Computed values

Compound & Case & Method & Remark & Transition-state energy relative to the initial state, excluding zero-point energy [eV] \\
\hline
outward diffusion of O at the Si-terminated C49-TiSi$_2$(021) surface & axes a < c < b, the most weakly bound atom of an adsorbed layer of 9.8 O atoms/nm² (8 per cell), with the others left on the surface, from its most stable site 2.37 to 4.73 Å deep to that up to 2.37 Å deep & BEEF-vdW on rescaled rev-vdW-DF2 geometries & not checked against measurements; the real surface would probably be partly covered by its own adatoms; the layer reconstructs the surface, and other reconstructions may be lower; a whole plane shifted sideways, so it may depend on the slab's size; not the effective barrier, as the route passes a lower minimum that would trap the atom & 0.06 \\